First-principles data

According to r2SCAN+rVV10, orthorhombic P4S3 (Pnma, orthorhombic) has an n-type DOS effective mass of 2.3 m_0, an effective density of states in the conduction band at 300 K of 8.5e+19 per cm³, an energy separation to the next conduction band of 0.00 eV, a mh of 3.5 m_0, a mdh* of 10 m_0 and a 300 K effective density of valence-band states NV of 8.3e+20 per cm³.

According to r2SCAN+rVV10, monoclinic Cs3NaPt2(CN)8·3H2O (C2/c, monoclinic) has an n-type DOS effective mass of 1.7 m_0, an effective density of states in the conduction band at 300 K of 5.4e+19 per cm³, an energy separation to the next conduction band of 0.00 eV, a mh of 0.95 m_0, a mdh* of 5.5 m_0 and a 300 K effective density of valence-band states NV of 3.2e+20 per cm³.

According to DFT (r2SCAN), triclinic zinc tantalum oxide (Zn4Ta2O9) (P-1, triclinic) has an n-type DOS effective mass of 4.3 m_0, an effective density of states in the conduction band at 300 K of 2.2e+20 per cm³, an energy separation to the next conduction band of 0.16 eV, a mh of 3.1 m_0, a mdh* of 3.7 m_0 and a 300 K effective density of valence-band states NV of 1.8e+20 per cm³.

At the DFT (r2SCAN) level, tetragonal CuSmOTe (P4/nmm, tetragonal) shows an n-type DOS effective mass of 3.5 m_0, an effective density of states in the conduction band at 300 K of 1.7e+20 per cm³, an energy separation to the next conduction band of 0.00 eV, a mh of 0.57 m_0, a mdh* of 2.4 m_0 and a 300 K effective density of valence-band states NV of 9.1e+19 per cm³.